Simulation summary

crystal; system; theory; remark; initial-state indium 1s core-electron binding energy minus its mean value in the film without defects [eV]; In 1s binding energy shift without final-state effects, relative to the same atom in the absence of the defect [eV]
amorphous-phase In₂O₃; "In atom (bonded to 6 O; 3.41 Å from the defect) at interstitial H (charge -1; as H on metal; nearest metals In at 1.9 Å, In at 2.0 Å, In at 2.9 Å, In at 3.3 Å and In at 3.4 Å)"; r²SCAN; "not checked against measurements; a learned potential made the glass; the structure isn't a minimum in HSE06; usually not the lowest form at this charge; without the cell's charged background, about 0.2 eV higher per unit of positive charge; with the core hole its sign may differ"; 0.20; -0.12
amorphous In-Zn oxide (In:Zn = 2:1); "In atom (neighbours O at 2.05, 2.12, 2.14, 2.27 and 2.45 Å; H at 1.87 Å; nearest metal Zn at 3.25 Å; 1.87 Å from the defect) at an O vacancy holding two H (charge +2; as one H on metal and a hydroxyl; the missing O was bonded to 4 In; nearest metals In at 1.9 Å, In at 2.0 Å, In at 2.4 Å, In at 2.6 Å and In at 3.3 Å)"; r²SCAN; "not checked against measurements; a learned potential made the glass; includes a lasting rearrangement of the glass; without the cell's charged background, about 0.2 eV higher per unit of positive charge; with the core hole its sign may differ"; -0.18; 0.48